the lanthanum chromium ruthenium phosphide LaCrRuP2 (space group I-4m2) was studied in DFT (r2SCAN), where its occupation n_4d per Ru atom equals 7.4, its occupied Ru 4d band centre relative to EF equals -3.02 eV, its occupation n_3p per P atom equals 3.5 and its occupied P 3p band centre relative to EF equals -4.30 eV. Within DFT (r2SCAN), the Ca-Ni-Ir-Ga compound CaNiIr2Ga4 (space group R-3m) is found to have a bandwidth of hyperbolic dispersion of 0.00 eV and an average interband contribution to Im(ε) in the 800–2500 nm range of 28. the calcium indium silicide Ca4In3Si (space group Pmm2) was studied in DFT (r2SCAN), where its lightness in the CIE L*a*b* color space equals 77, its a* coordinate in CIELAB color space equals -1, its b* coordinate in CIELAB colour space equals 8 and its CIE 1976 a,b chroma equals 8. Within DFT (r2SCAN), VMo3P2 (space group Immm) is found to have an elastic constant C44 of 88.8 GPa, an elastic constant C55 of 139 GPa and an elastic constant C66 of 140 GPa.